[r2SCAN+rVV10//rev-vdW-DF2] the reaction AlH(hfac)* → AlH* + hfac* on Ru(0001), hfac: hexafluoroacetylacetonate (remark: this method puts whole depositions too far uphill): energy change of the surface reaction, each species adsorbed on its own = 1.13 eV
[r2SCAN+rVV10//rev-vdW-DF2] the reaction BF* → B* + F* on Mo(111) (remark: not checked against measurements): energy change of the surface reaction, each species adsorbed on its own = -0.18 eV
[optB88-vdW//r2SCAN+rVV10] bare W(110), reaction WCl5 → WCl4* + Cl*, 1.13 nm² cell (remark: not checked against measurements): energy of the adsorbed products relative to the separated reactants = -5.53 eV
[ωB97M-V//r2SCAN+rVV10] OH-terminated amorphous SiO2 (4.1 OH/nm²), reaction O-SiH2(NEt2)* → O-SiH2(NHEt)* + CH2=CH2 (alkene elimination; following O-H* + SiH2(NEt2)2 → O-SiH2(NEt2)* + HNEt2; the grafted Si is bonded to one O of the surface), 1.45 nm² surface cell (remark: not checked against measurements; one patch of a glass that a learned potential made): reaction energy ΔEr to the isolated products = 1.01 eV, energy of reaction to the separated products, best of the sites examined = 0.91 eV, reaction energy with products still adsorbed = 0.84 eV, product desorption energy = 0.17 eV